Calculated properties

DFT-PBEsol gives adsorbed atomic B on the (111) surface of cubic Cu (No. 225) (unreconstructed, with the B step (close-packed, with a triangular microfacet), on the vicinal (332) surface with terraces 11.7 Å wide, one B per 7.6 Å of step, with B in the terrace's middle, bonded to 4 Cu of the terrace) (remark: converged only to about 0.04 eV) a change in the work function from the clean surface's of 0.10 eV.